DFT results

A Zn atom (bonded to 4 O; 3.43 Å from the defect) at an O vacancy holding one H (charge +1; as H on metal; the missing O was bonded to 2 Ga and 1 Zn; nearest metals Zn at 2.2 Å, Ga at 2.2 Å, Ga at 2.4 Å, Zn at 2.8 Å and Ga at 3.2 Å) in amorphous InGaZnO4 was studied in r²SCAN (remark: not checked against measurements; a learned potential made the glass; without the cell's charged background, about 0.2 eV higher per unit of positive charge; with the core hole its sign may differ), where its Zn 1s XPS binding energy shift (initial-state approximation) referenced to the mean of all Zn sites in the defect-free film equals 0.21 eV and its initial-state zinc 1s core-electron binding energy minus that of the same atom without the defect equals 0.20 eV.
Within r²SCAN, a Zn atom (bonded to 4 O; 3.99 Å from the defect) at an O vacancy holding one H (charge -1; as H on metal; the missing O was bonded to 2 In and 2 Ga; nearest metals In at 1.5 Å, Zn at 1.7 Å, In at 2.3 Å, Ga at 2.8 Å and Ga at 3.7 Å) in amorphous InGaZnO_x (In/Ga/Zn molar ratio 4/2/3) (remark: not checked against measurements; a learned potential made the glass; metals trap two of the electrons, and in HSE06 such forms are almost never as stable as charge +1; without the cell's charged background, about 0.2 eV higher per unit of positive charge; with the core hole its sign may differ) is found to have a Zn 1s XPS binding energy shift (initial-state approximation) referenced to the mean of all Zn sites in the defect-free film of -0.54 eV and an initial-state zinc 1s core-electron binding energy minus that of the same atom without the defect of -0.01 eV.
A Zn atom (bonded to 4 O; 2.37 Å from the defect) at an O vacancy (charge 0; the missing O was bonded to 1 In and 3 Zn; nearest metals In at 1.5 Å, Zn at 1.5 Å, Zn at 2.4 Å, Zn at 2.9 Å and In at 3.5 Å) in amorphous InGaZnO_x (In/Ga/Zn molar ratio 5/1/6) was studied in r²SCAN (remark: not checked against measurements; a learned potential made the glass; it may ionize in a larger cell; with the core hole its sign may differ), where its Zn 1s XPS binding energy shift (initial-state approximation) referenced to the mean of all Zn sites in the defect-free film equals 0.56 eV and its initial-state zinc 1s core-electron binding energy minus that of the same atom without the defect equals 0.57 eV.
Within r²SCAN, a Zn atom (bonded to 3 O and 1 H; to 4 O without the defect; 1.77 Å from the defect) at an O vacancy holding one H (charge -1; as H on metal; the missing O was bonded to 1 In, 1 Ga and 2 Zn; nearest metals Ga at 1.9 Å, Zn at 2.0 Å, Zn at 2.3 Å, In at 2.9 Å and Zn at 3.5 Å) in amorphous In-Ga-Zn oxide (In:Ga:Zn = 1:3:6) (remark: not checked against measurements; a learned potential made the glass; it may ionize in a larger cell; metals trap two of the electrons, and in HSE06 such forms are almost never as stable as charge +1; without the cell's charged background, about 0.2 eV higher per unit of positive charge; with the core hole its sign may differ) is found to have a Zn 1s XPS binding energy shift (initial-state approximation) referenced to the mean of all Zn sites in the defect-free film of 1.05 eV and an initial-state zinc 1s core-electron binding energy minus that of the same atom without the defect of 0.82 eV.
Within r²SCAN, a Zn atom (bonded to 4 O; 3.82 Å from the defect) at interstitial H (charge +1; as a hydroxyl; nearest metals Ga at 2.4 Å, Ga at 2.4 Å, Ga at 2.9 Å, Ga at 3.1 Å and Ga at 3.7 Å) in amorphous GaZnO_x (Ga/Zn = 1/1) (remark: not checked against measurements; a learned potential made the glass; without the cell's charged background, about 0.2 eV higher per unit of positive charge; with the core hole its sign may differ) is found to have a Zn 1s XPS binding energy shift (initial-state approximation) referenced to the mean of all Zn sites in the defect-free film of -0.71 eV and an initial-state zinc 1s core-electron binding energy minus that of the same atom without the defect of 0.03 eV.
A Zn atom (bonded to 4 O; to 5 O without the defect; 2.87 Å from the defect) at interstitial H (charge +1; as a hydroxyl; nearest metals Ga at 2.3 Å, Zn at 2.5 Å, In at 2.5 Å, Ga at 2.6 Å and Zn at 2.9 Å) in amorphous In-Ga-Zn oxide (In:Ga:Zn = 2:1:2) was studied in r²SCAN (remark: not checked against measurements; a learned potential made the glass; without the cell's charged background, about 0.2 eV higher per unit of positive charge; with the core hole its sign may differ), where its Zn 1s XPS binding energy shift (initial-state approximation) referenced to the mean of all Zn sites in the defect-free film equals 0.05 eV and its initial-state zinc 1s core-electron binding energy minus that of the same atom without the defect equals 0.09 eV.
Within r²SCAN, a Zn atom (bonded to 4 O; 3.82 Å from the defect) at an O vacancy holding one H (charge -1; as H on metal; the missing O was bonded to 1 In, 1 Ga and 2 Zn; nearest metals Zn at 1.6 Å, In at 1.6 Å, Zn at 2.1 Å, Zn at 2.4 Å and Ga at 2.9 Å) in amorphous InGaZnO_x (In/Ga/Zn molar ratio 1/1/4) (remark: not checked against measurements; a learned potential made the glass; it may ionize in a larger cell; metals trap two of the electrons, and in HSE06 such forms are almost never as stable as charge +1; without the cell's charged background, about 0.2 eV higher per unit of positive charge; with the core hole its sign may differ) is found to have a Zn 1s XPS binding energy shift (initial-state approximation) referenced to the mean of all Zn sites in the defect-free film of -0.17 eV and an initial-state zinc 1s core-electron binding energy minus that of the same atom without the defect of 0.02 eV.
Within r²SCAN, a Zn atom (bonded to 5 O; 3.64 Å from the defect) at an O vacancy holding one H (charge -1; as H on metal; the missing O was bonded to 2 In and 2 Zn; nearest metals Zn at 1.9 Å, Zn at 2.0 Å, In at 2.2 Å, In at 2.4 Å and Zn at 3.3 Å) in amorphous InZnO_x (In/Zn = 1/2) (remark: not checked against measurements; a learned potential made the glass; it may ionize in a larger cell; metals trap two of the electrons, and in HSE06 such forms are almost never as stable as charge +1; without the cell's charged background, about 0.2 eV higher per unit of positive charge; with the core hole its sign may differ) is found to have a Zn 1s XPS binding energy shift (initial-state approximation) referenced to the mean of all Zn sites in the defect-free film of -0.06 eV and an initial-state zinc 1s core-electron binding energy minus that of the same atom without the defect of -0.03 eV.
Within r²SCAN, a Zn atom (neighbours O at 1.93, 2.09 and 2.12 Å; H at 1.62 Å; nearest metal Zn at 2.94 Å; 1.62 Å from the defect) at an O vacancy holding two H (charge 0; as two H on metals; the missing O was bonded to 1 In, 1 Ga and 2 Zn; nearest metals Ga at 1.9 Å, Zn at 2.1 Å, Zn at 2.1 Å, In at 2.4 Å and Zn at 3.3 Å) in amorphous InGaZnO_x (In/Ga/Zn molar ratio 2/1/3) (remark: not checked against measurements; a learned potential made the glass; with the core hole its sign may differ) is found to have a Zn 1s XPS binding energy shift (initial-state approximation) referenced to the mean of all Zn sites in the defect-free film of 0.94 eV and an initial-state zinc 1s core-electron binding energy minus that of the same atom without the defect of 0.41 eV.
A Zn atom (bonded to 4 O; to 5 O without the defect; 2.40 Å from the defect) at an O vacancy holding one H (charge +1; as H on metal; the missing O was bonded to 1 In, 1 Ga and 1 Zn; nearest metals Ga at 1.6 Å, In at 2.1 Å, Zn at 2.4 Å, Zn at 3.2 Å and Zn at 3.3 Å) in amorphous InGaZnO_x (In/Ga/Zn molar ratio 1/1/2) was studied in r²SCAN (remark: not checked against measurements; a learned potential made the glass; without the cell's charged background, about 0.2 eV higher per unit of positive charge; with the core hole its sign may differ), where its Zn 1s XPS binding energy shift (initial-state approximation) referenced to the mean of all Zn sites in the defect-free film equals 0.36 eV and its initial-state zinc 1s core-electron binding energy minus that of the same atom without the defect equals 0.49 eV.
A Zn atom (bonded to 4 O; 3.50 Å from the defect) at an O vacancy (charge +2; the missing O was bonded to 1 In, 1 Ga and 1 Zn; nearest metals Zn at 2.4 Å, In at 2.9 Å, Ga at 3.2 Å, Ga at 3.3 Å and Ga at 3.4 Å) in amorphous In-Ga-Zn oxide (In:Ga:Zn = 1:3:2) was studied in r²SCAN (remark: not checked against measurements; a learned potential made the glass; without the cell's charged background, about 0.2 eV higher per unit of positive charge; with the core hole its sign may differ), where its Zn 1s XPS binding energy shift (initial-state approximation) referenced to the mean of all Zn sites in the defect-free film equals 0.10 eV and its initial-state zinc 1s core-electron binding energy minus that of the same atom without the defect equals 0.18 eV.
Within r²SCAN, a Zn atom (neighbours O at 2.01, 2.01 and 2.15 Å; H at 1.68 Å; nearest metal Ga at 3.06 Å; 1.68 Å from the defect) at interstitial H (charge -1; as H on metal; nearest metals Zn at 1.7 Å, Ga at 1.7 Å, Zn at 3.1 Å, Ga at 3.2 Å and Zn at 3.2 Å) in amorphous GaZnO_x (Ga/Zn = 5/1) (remark: not checked against measurements; a learned potential made the glass; usually not the lowest form at this charge; includes a lasting rearrangement of the glass; without the cell's charged background, about 0.2 eV higher per unit of positive charge; with the core hole its sign may differ) is found to have a Zn 1s XPS binding energy shift (initial-state approximation) referenced to the mean of all Zn sites in the defect-free film of 0.82 eV and an initial-state zinc 1s core-electron binding energy minus that of the same atom without the defect of 0.26 eV.
Within r²SCAN, a Zn atom (bonded to 3 O; to 4 O without the defect; 1.81 Å from the defect) at an O vacancy (charge 0; the missing O was bonded to 1 In and 3 Zn; nearest metals Zn at 1.6 Å, Zn at 1.8 Å, In at 1.9 Å, Zn at 3.1 Å and Zn at 3.2 Å) in amorphous In-Zn oxide (In:Zn = 1:3) (remark: not checked against measurements; a learned potential made the glass; it may ionize in a larger cell; with the core hole its sign may differ) is found to have a Zn 1s XPS binding energy shift (initial-state approximation) referenced to the mean of all Zn sites in the defect-free film of 0.98 eV and an initial-state zinc 1s core-electron binding energy minus that of the same atom without the defect of 0.60 eV.
A Zn atom (bonded to 4 O; 3.78 Å from the defect) at interstitial H (charge +1; as a hydroxyl; nearest metals In at 2.6 Å, In at 2.6 Å, Zn at 2.7 Å, Zn at 2.8 Å and Zn at 3.0 Å) in amorphous InZnO_x (In/Zn = 2/1) was studied in r²SCAN (remark: not checked against measurements; a learned potential made the glass; includes a lasting rearrangement of the glass; without the cell's charged background, about 0.2 eV higher per unit of positive charge; with the core hole its sign may differ), where its Zn 1s XPS binding energy shift (initial-state approximation) referenced to the mean of all Zn sites in the defect-free film equals -0.12 eV and its initial-state zinc 1s core-electron binding energy minus that of the same atom without the defect equals -0.03 eV.
Within r²SCAN, a Zn atom (bonded to 4 O; 3.82 Å from the defect) at interstitial H (charge -1; as a hydroxyl; nearest metals Zn at 2.2 Å, In at 2.5 Å, In at 2.6 Å, Ga at 2.7 Å and Zn at 2.7 Å) in amorphous InGaZnO_x (In/Ga/Zn molar ratio 2/2/1) (remark: not checked against measurements; a learned potential made the glass; metals trap two of the electrons, and in HSE06 such forms are almost never as stable as charge +1; includes a lasting rearrangement of the glass; without the cell's charged background, about 0.2 eV higher per unit of positive charge; with the core hole its sign may differ) is found to have a Zn 1s XPS binding energy shift (initial-state approximation) referenced to the mean of all Zn sites in the defect-free film of -0.12 eV and an initial-state zinc 1s core-electron binding energy minus that of the same atom without the defect of -0.09 eV.
A Zn atom (bonded to 4 O; 2.00 Å from the defect) at an O vacancy (charge 0; the missing O was bonded to 2 In and 1 Zn; nearest metals In at 1.7 Å, Zn at 2.0 Å, In at 2.2 Å, In at 3.1 Å and Zn at 3.8 Å) in amorphous In-Zn oxide (In:Zn = 1:1) was studied in r²SCAN (remark: not checked against measurements; a learned potential made the glass; with the core hole its sign may differ), where its Zn 1s XPS binding energy shift (initial-state approximation) referenced to the mean of all Zn sites in the defect-free film equals 0.30 eV and its initial-state zinc 1s core-electron binding energy minus that of the same atom without the defect equals 0.47 eV.